Q: What does PBEsol give for Co on Ni's site in NiAl in Pm-3m (remark: it's magnetic in only some functionals)?
A: The μ_Co of the defect atom (local, > 0 if aligned with the cell moment) is 0.00 Bohr magnetons.

Q: What does RPBE give for Co on Ru's site in RuSi in Pm-3m (remark: it's magnetic in only some functionals)?
A: The μ_Co of the defect atom (local, > 0 if aligned with the cell moment) is 0.00 Bohr magnetons.

Task: estimate the PBEsol result for cobalt on the aluminum site (CoAl) in Al3Zr in I4/mmm (the 4d Al site, D023 structure) (remark: it's magnetic in only some functionals).
Answer: μ_Co of the defect atom (local, > 0 if aligned with the cell moment) 0.00 Bohr magnetons

Q: What does PBEsol give for cobalt on the rhodium site (CoRh) in RhAl in Pm-3m (remark: it's magnetic in only some functionals)?
A: The μ_Co of the defect atom (local, > 0 if aligned with the cell moment) is 0.00 Bohr magnetons.